Computed values

| compound | space group | case | functional | remark | result |
|---|---|---|---|---|---|
| OH-terminated amorphous HfO2 (6.7 OH nm⁻²) | - | reaction [C4H9S]* + Hf(NEtMe)4 → NEtMe* + [C4H9S]Hf(NEtMe)3 (Hf(NEtMe)4 = tetrakis(ethylmethylamido)hafnium) at a full inhibitor layer of butanethiol (bound by BuSH + OH* → C4H9S* + H2O; 3.3 per nm²), in-plane cell area 1.19 nm² | optB88-vdW//r²SCAN+rVV10 | not checked against measurements; one patch of a glass that a learned potential made | ΔE_rxn (separated reactants → adsorbed products) -0.80 eV; ΔEr for non-interacting reactants going to non-interacting products 0.18 eV |
| single Sn atom on free-standing monolayer 1H-WS2 with a single W vacancy | - | - | r²SCAN+rVV10 | not checked against measurements; leaving the opening costs more | activation energy for penetration of the sheet from its lowest-energy site 2.15 eV |
| Ca and Ge co-doped wurtzite AlN (12.5% and 12.5% of cation sites, respectively) | - | unstressed, disorder represented by a single Al36Ca6Ge6N48 quasirandom cell | HSE06 | - | open-circuit longitudinal sound velocity along the c axis 9.63 km s⁻¹ |
| polar orthorhombic (Pca21) Hf0.5Zr0.5O2 with Er on 12.5% of the cation sites and compensating vacancies on 3.12% of the O sites | - | stress-free, one quasi-random Hf14Zr14Er4O62 cell, uniform polarization reversal through the tetragonal structure | r²SCAN+rVV10 | not checked against measurements; the reversed state isn't stable | energy barrier to attain the tetragonal phase 19.6 meV per formula unit |
| amorphous SiO2 after drying, with 1.4 free OH/nm² and exposed, strained Si centers | - | C atom (in C2H6N; bonded to 3 H and N; one of 2 alike) of reacted SiH(NMe2)3 (split into C4H13N2Si (on O) and C2H6N (on Si)), areal coverage of 0.69 per square nanometer | PBEsol ΔSCF on r²SCAN+rVV10 geometries | not checked against measurements; one small patch, and a learned potential made the glass; the surface is metastable, as it has a lower form; other products may be lower | C 1s binding energy shift with respect to C bound to 3 H and one N in gaseous tris(dimethylamino)silane 0.39 eV |
| tantalum cluster containing 4 atoms, supported on iridium(111) | - | before reaction with the surface | PBEsol | the same calculation in r2SCAN+rVV10 missed its lab check; rests on an intact structure that is metastable against reacting with the surface | energy of the heaped or upright form less the flat-lying form 1.24 eV |
| polar orthorhombic ZrO2 (space group 29) with cation-site Y at 12.5% and compensating O vacancies on 3.12% of the O sublattice | - | (001) layer biaxially strained by +2%, one Zr28Y4O62 quasirandom cell, no configurational averaging | r²SCAN+rVV10 | a more distorted form of the stress-free polar phase is lower | volume per cation site 35.67 Å³; avg. polar displacement of anions vs. ideal fluorite lattice sites 0.234 angstrom; (σxx + σyy)/2 with z along the plane normal, tensile positive 7.5 GPa |
| water-solvated [CrO2(O2)(H2O)] complex | - | roughly trigonal bipyramidal, singlet, ligand bound by 2 O; ligand, in any protonation state: peroxide | B3LYP-D4/C-PCM with 12 explicit outer waters | - | mean coordination bond length ⟨Cr–O_lig⟩ 1.833 angstrom; mean Cr–O(oxido) bond length 1.574 angstrom; mean bond length ⟨Cr–Ow⟩ 1.912 angstrom; nHB donated to outer-shell waters 2; number of hydrogen bonds accepted from outer-sphere water molecules 4 |
| the reaction MoO2Cl2* + B* → MoO2Cl* + BCl* on Mo(110) | - | - | rev-vdW-DF2 | this method puts whole depositions too far uphill | energy change of the surface reaction, each species adsorbed on its own 0.33 eV |
| CoSi2 (cobalt disilicide) | #225 | Ru interstitial (Ru_{i}) | RPBE | not checked against measurements | ΔEf relative to the most stable Ru site (Co-rich limit set by E_f = 0 for a native defect) 0.00 eV; ΔEf relative to the most stable Ru site (Si-rich limit set by E_f = 0 for a native defect) 0.43 eV; E_f − E_f,min for Ru sites at mid-range chemical potentials 0.00 eV |
| Si (silicon) | - | Al-vacancy complex (V_{Si}–Al_{Si}), charge -2, spin 1/2, about C2h symmetry, nucleus: Al with 6 Si at 2.70 to 2.74 Å, part of the defect, 2.73 Å from the atom with the most spin | HSE06 | the isotropic part lacks core polarization | isotropic hyperfine parameter a for ²⁷Al -67.3 MHz; axial hyperfine coupling constant b of ²⁷Al with A∥ = a + 2b 1.48 MHz |
| Cl/Ge(100), coverage 12.5 Cl nm⁻², adsorbed on the clean p(2×2) buckled-dimer reconstruction | - | 1.28 nm² slab cell | HSE06//r²SCAN+rVV10 | a rebuilt layer, which a real surface needn't reach; r2SCAN+rVV10 missed its lab check on level shifts | vacuum level shift relative to the unmodified surface, referenced to the electrostatic potential deep in the slab 1.69 eV |